Calculated properties

When Ti4P5 (I4/m) is calculated with LDA, the DOS within ~0.4 eV of EF is 0.462 states/eV per atom.
We ran GGA-PBEsol on CaRuB (P4/nmm) and found that its DOS within ~0.2 eV of EF is 0.569 states/eV per atom, its Voigt–Reuss–Hill shear modulus is 29.73 GPa, its modulus of elasticity (Hill average) is 72.30 GPa, its elastic stiffness constant C11 is 166.2 GPa, its elastic stiffness constant C12 is 42.44 GPa and its elastic stiffness constant C13 is 7.05 GPa.
When neutral antisite Rh on the Ni sublattice in Rh2NiGa3 (P4/mmm) (24-atom cell, from the pure elements) is calculated with GGA-PBEsol, the defect formation energy is -0.49 eV.
We ran r2SCAN+D3(BJ)-ATM on neutral antisite Sb on the In sublattice (site 7 of 8) in ordered InP0.875Sb0.125 (R3m) (48-atom cell) (remark: doubtful: this method may have relaxed the cell to another structure than the given one) and found that its calculated max. energy gap near EF is 0.265 eV and its calculated gap between the highest occupied and lowest unoccupied levels is 0.265 eV.
We ran HSE12 on the (10-10) surface of Pb4S2SeTe (R-3m) (3.7 Å film) and found that its EA is 3.55 eV.
We ran r2SCAN+rVV10 on Sc substituting for Fe in FeSi2 (P4/mmm) (1 in 8) (remark: doubtful) and found that its DOS within ~0.4 eV of EF is 0.333 states/eV per atom, its spin polarization P close to the Fermi level is 26.97 %, its cell spin magnetic moment is 4.383 μB and its largest atomic spin magnetic moment is 0.919 μB.
We ran LDA on CuF3 (C2/m) and found that its net magnetization is 0.50 μB per atom.
We ran LDA on a Mo-on-vanadium substitution in 1T-VS2 (1 in 9) and found that its DOS within ~0.4 eV of EF is 0.552 states/eV per atom, its cell spin magnetic moment is 0.000 μB and its largest atomic spin magnetic moment is 0.000 μB.
We ran HSE on a (010) slab of V9Cu (Cmmm) (7.9 Å film) and found that its DOS within ~0.2 eV of EF is 0.788 states/eV per atom.
We ran GGA-PBEsol on the (010) surface of TiV6Mo5 (Cmmm) (6.5 Å film) and found that its DOS within ~0.2 eV of EF is 1.297 states/eV per atom.
When HfPt3S8 (C2/m) is calculated with rVV10 (remark: doubtful: differences from other cells or methods may come from unequal k-meshes, smearings or other settings), the electron band mass is 0.35 m_0.
When an As-on-S substitution (site 3 of 3) in TiSnS2Se2 (Cm) (1 in 12) is calculated with r²SCAN, the DOS within ~0.4 eV of EF is 0.280 states/eV per atom.
When the (111) surface of Sc2Ir6B (Fm-3m) (9.2 Å film) is calculated with r2SCAN+SOC, the DOS within ~0.2 eV of EF is 0.834 states/eV per atom.
We ran r²SCAN on an In-on-Ge substitution (site 1 of 3) in La2Cu3GaGe4 (P-4m2) (1 in 16) and found that its DOS within ~0.4 eV of EF is 0.256 states/eV per atom.
We ran HSE on a neutral vacant Se site (next to 3 Mg and 1 Mn) in BaMg2MnSe4 (Cmcm) (32-atom cell, from the pure elements) (remark: doubtful: it includes the strain energy of another functional's geometry) and found that its defect formation energy is 3.24 eV.
When a (100) slab of Pb2HgS3 (C2/m) (18.0 Å film) is calculated with LDA, the calculated bandgap is 0.51 eV.
We ran r²SCAN on a C-on-O substitution in MgY3O (C2/m) (1 in 7) and found that its a is 6.874 Å, its lattice parameter b is 6.874 Å, its c is 4.861 Å, its average nearest-neighbor distance at the 6-coordinate dopant site is 2.424 Å and its lattice volume change on a per-atom basis is 1.588 %.
When a (101) slab of Fe2PtPdNi2 (P4/mmm) (7.7 Å film) is calculated with HSE (remark: doubtful: it includes the strain energy of another functional's geometry), the surface energy σ is 1.79 J/m^2.
When the (100) surface of Zn5SSe2Te2 (I-4m2) (4.1 Å film) is calculated with HISS+SOC, the calculated Eg (direct) is 2.970 eV.
When a Co-on-Cr substitution in CrWN2 (Cm) (1 in 8) is calculated with GGA-PBEsol, the DOS within ~0.4 eV of EF is 0.433 states/eV per atom, the spin polarization P close to the Fermi level is 4.92 %, the cell spin magnetic moment is 1.098 μB and the largest atomic spin magnetic moment is 2.139 μB.
We ran GGA-PBEsol on the (001) surface of ScTi5Co6 (Immm) (18.9 Å film) and found that its surface energy σ is 2.19 J/m^2.
We ran LDA on InSnSb (R3m) (remark: doubtful: it includes the strain energy of another functional's geometry) and found that its formation energy is 0.01 eV/atom.
We ran GGA-PBEsol on a (100) slab of Y2Cu2Ga (Cmmm) (8.1 Å film) and found that its WF is 3.53 eV.
When a neutral vacant O site (4-fold site) in BaSrGa4O8 (P-31m) (42-atom cell) is calculated with HSE, the calculated max. energy gap near EF is 3.821 eV and the calculated gap between the highest occupied and lowest unoccupied levels is 3.821 eV.
When a thin (001)-oriented layer of Fe2Pd6Ag (about 8 Å thick (on the ordered crystal's own axes), with Mn for the outermost Fe) is calculated with HSE, the WF is 3.93 eV.
When a vanadium-on-Si substitution in C40 CrSi2 (P6_222) (1 in 18) is calculated with r²SCAN, the cell spin magnetic moment is 1 μB and the largest atomic spin magnetic moment is 0.759 μB.
When Pb substituting for Bi in RbLi2BiCl6 (R-3) (1 in 4) is calculated with r²SCAN, the substitutional energy is 0.85 eV.
We ran LDA on orthorhombic W2C and found that its DOS within ~0.4 eV of EF is 0.491 states/eV per atom.
We ran GGA-PBEsol on a (110) slab of Er2Si2O7 (C2/m) (5.3 Å film) and found that its mean nearest-neighbor separation is 1.730 Å, its height difference between the highest and lowest nuclei in the film is 4.135 Å and its shortest interatomic distance d_min is 1.623 Å.
When ZrTi3Se12 (Cm) is calculated with r2SCAN+D3(BJ), the calculated bandgap is 0.30 eV.
When a thin (11-20)-oriented layer of PdNi (about 8 Å thick, with Pt for the outermost Pd) is calculated with HSE03, the calculated bandgap is 0.00 eV.
We ran HSE on a neutral P-on-Rh antisite in RhP3 (Im-3) (32-atom cell) and found that its DOS within ~0.4 eV of EF is 0.092 states/eV per atom.